GGA-PBEsol run on rutile-type iridium oxide, V_Ir⁰, oxygen-rich, 24 atoms/cell finished: E_f = 0.4 eV
DFT-LDA run on In₃PAsSb in Cm finished: isotropic shear modulus μ (Hill approximation) = 27.45 GPa, VRH Young's modulus = 71.06 GPa, Poisson's ratio ν_H in the Hill approximation = 0.294, calculated Vickers hardness (empirical relation) = 4.145 GPa